Simulation summary

compound, case, functional, remark, solution energy of lanthanum for host + hexagonal La₂O₃ + HF → La-doped host + monoclinic HfO₂ + H₂O [eV per La], doping-induced change in the vacuum-level step (face with the higher undoped vacuum level minus face with the lower) [eV]
M-phase (P21/c) Hf₀.₅Zr₀.₅O₂ (001) film with 6 layers of metal ions and vacuum on both sides, "Hf and Zr in alternate planes, 2×1 cell, bare, doped with 1 La for Hf and 1 F for O per 53 Å² cell, dopants in the outermost cation layer at the face with the lower vacuum level before doping", LDA on r2SCAN+rVV10 geometries, not checked against measurements, -2.891, 0.89